DFT results

| Formula | System | Theory | Remark | Thermochemical threshold energy at 0 K [eV] |
|---|---|---|---|---|
| gas-phase ion-pair formation e⁻ + Hf(NEtMe)2 → Hf(NEtMe)⁺ + NEtMe⁻ + e⁻ | - | PBE0-D3(BJ)//ωB97X-D3(BJ) | not checked against measurements | 9.00 |
| gas-phase dissociative ionization e⁻ + AlH(OtBu) → AlH⁺ + OtBu + 2 e⁻ | - | r²SCAN-D4//ωB97X-D3(BJ) | not checked against measurements | 11.67 |
| the gas-phase dissociative ionization e⁻ + ZrPhCl3 → ZrPhCl2 + Cl⁺ + 2 e⁻ | - | PBE0-D3(BJ)//ωB97X-D3(BJ) | not checked against measurements | 18.02 |
| dissociative electron attachment to gas-phase SiOCl yielding Cl⁻ and SiO | - | PBE0-D3(BJ)//ωB97X-D3(BJ) | not checked against measurements | -1.45 |
| gas-phase dissociative ionization e⁻ + Sb(OEt) → Sb + OEt⁺ (rearranged) + 2 e⁻ | - | ωB97M-V//ωB97X-D3(BJ) | not checked against measurements | 8.73 |
| gas-phase dissociative electron attachment e⁻ + NEt2 → NEt⁻ + C2H5 | parent molecule: diethylaminyl radical | CCSD(T)//ωB97X-D3(BJ) | not checked against measurements; spin-contaminated | 2.91 |
| gas-phase DI process e⁻ + CuCl(PH$_3$) → 2e⁻ + CuCl⁺ + PH$_3$ | - | r²SCAN-D4//ωB97X-D3(BJ) | not checked against measurements | 11.87 |
| gas-phase reaction e + Ru(CO)(PH$_3$) → PH$_3$⁺ + Ru(CO) + 2e | - | ωB97M-V//ωB97X-D3(BJ) | not checked against measurements; a ground state's spin is unsure | 11.07 |
| gas-phase dissociative electron attachment e⁻ + Y(MeCp) → Y + MeCp⁻ | - | CCSD(T)//ωB97X-D3(BJ) | not checked against measurements; a ground state's spin is unsure; an atom's spin-orbit lowering may be too small | 2.55 |
| the gas-phase dissociative electron attachment e⁻ + AuCl(N2) → AuCl⁻ + N2 | - | PBE0-D3(BJ)//ωB97X-D3(BJ) | not checked against measurements | -0.82 |
| the gas-phase dissociative electron attachment e⁻ + ZnEt(OEt) → ZnEt⁻ + OEt | - | PBE0-D3(BJ)//ωB97X-D3(BJ) | not checked against measurements; a structure keeps a stray imaginary mode | 2.74 |
| gas-phase DEA reaction RhBr(CO) + e⁻ → Rh(CO)⁻ + Br | - | B2GP-PLYP-D3(BJ)//ωB97X-D3(BJ) | not checked against measurements | 1.07 |
| gas-phase ion-pair formation e⁻ + IrMeCl → IrMe⁺ + Cl⁻ + e⁻ | - | B2GP-PLYP-D3(BJ)//ωB97X-D3(BJ) | not checked against measurements; a ground state's spin is unsure | 8.12 |
| dissociative electron attachment to gas-phase SnH$_2$(NH$_2$)$_2$ yielding H⁻ and SnH(NH$_2$)$_2$ | - | B2GP-PLYP-D3(BJ)//ωB97X-D3(BJ) | not checked against measurements | 2.45 |
| gas-phase ion-pair formation e⁻ + F2 → F⁺ + F⁻ + e⁻ | parent molecule: fluorine | ωB97M-V//ωB97X-D3(BJ) | not checked against measurements | 15.64 |
| gas-phase DEA pathway from Ir(CO)(NO) to the fragment anion NO⁻ and its neutral counterpart Ir(CO) | - | B2GP-PLYP-D3(BJ)//ωB97X-D3(BJ) | not checked against measurements | 2.95 |